First-principles data

PBE run on Ag2Si2O5 (P2) finished: conduction-band effective mass = 0.56 m_e
r²SCAN run on GeSi5N8 (I-4), -1% biaxial strain in the (110) plane finished: conduction-band effective mass = 0.65 m_e
PBE run on CdZnPt2F12 (P-1), -1.5% biaxial strain in the (001) plane (remark: doubtful) finished: conduction-band effective mass = 2.26 m_e
PBE run on WMoS2Se2 (P3m1), at 2 GPa finished: conduction-band effective mass = 0.50 m_e
PBE+D3(BJ) run on γ-GaSe (R3m), +2% biaxial strain in the (0001) plane, other dimensions held finished: conduction-band effective mass = 0.08 m_e [experiment: unstrained GaSe (hexagonal, P63/mmc): electron mass = 0.5 m_e (in the basal plane)]
GLLB-SC run on BaCaOSe (P4/mmm) finished: conduction-band effective mass = 0.44 m_e
PBE run on Al3As2PO12 (C2), +0.8% uniaxial strain along [001] finished: conduction-band effective mass = 0.65 m_e
LDA run on Ge2Sc2Te5 (P-3m1) finished: conduction-band effective mass = 0.44 m_e
PBEsol run on ScPO4 (I-4), +2.4% biaxial strain in the (001) plane, other dimensions held (remark: doubtful) finished: conduction-band effective mass = 7.32 m_e
r²SCAN run on ZrTiO4 (P2/c) finished: conduction-band effective mass = 0.76 m_e
PBE run on Ge3Si3N8 (Pm), -3% uniaxial strain along [001], other dimensions held finished: conduction-band effective mass = 0.39 m_e
WC run on Sr2HfSnO6 (I4/m) (remark: doubtful) finished: conduction-band effective mass = 0.39 m_e
PBEsol run on TlInSeTe (Ima2) (remark: doubtful: the gap is so narrow that the bands may be inverted) finished: conduction-band effective mass = 0.40 m_e
PBEsol run on Al6P3As2Sb (C2), +1.2% shear strain between [010] and [001] finished: conduction-band effective mass = 0.28 m_e
PBEsol run on Al2Se3 (R-3c) finished: conduction-band effective mass = 0.10 m_e
PBE run on Mg2CdZnTe4 (Cm) finished: conduction-band effective mass = 0.12 m_e
PBE run on ScIn2AlO6 (R3) finished: conduction-band effective mass = 0.32 m_e
PBE run on pyrochlore La2Hf2O7 (Fd-3m) finished: conduction-band effective mass = 1.57 m_e
WC run on MgZn3O4 (Amm2) finished: conduction-band effective mass = 0.21 m_e
PBE run on Cs2PbSnCl6 (P4/m), -2% uniaxial strain along [110] finished: conduction-band effective mass = 0.27 m_e
PBEsol+D3(BJ) run on InTe, 2D sheet finished: conduction-band effective mass = 0.32 m_e
PBEsol run on Be3ZnS3Se (R3m) finished: conduction-band effective mass = 0.38 m_e
MS2 run on InGa4AlN6 (P3m1), -3% uniaxial strain along [0001], other dimensions held finished: conduction-band effective mass = 0.18 m_e
r²SCAN run on Mg2CdZn5O8 (Cm), +0.5% biaxial strain in the (001) plane finished: conduction-band effective mass = 0.24 m_e
revTPSS run on LaScAl2O6 (I-42m) finished: conduction-band effective mass = 1.18 m_e
PBE+D3(BJ) run on PbSiN2 (P3m1) (remark: doubtful) finished: conduction-band effective mass = 0.58 m_e
LDA run on CaZrO2I2 (P4mm), at 0.5 GPa finished: conduction-band effective mass = 0.69 m_e
r²SCAN run on InGa4N5 (I-4) finished: conduction-band effective mass = 0.14 m_e
PBEsol run on MgZnSiO4 (I212121), +4.5% shear strain between [010] and [100] finished: conduction-band effective mass = 0.37 m_e
r²SCAN run on Ga3AlPAs3 (Cm), +2.4% biaxial strain in the (010) plane, other dimensions held finished: conduction-band effective mass = 0.08 m_e
RPBE run on Mg3InAlO6 (R3m) finished: conduction-band effective mass = 0.35 m_e
r²SCAN run on β-Zn2V2O7 (C2/m) finished: conduction-band effective mass = 1.43 m_e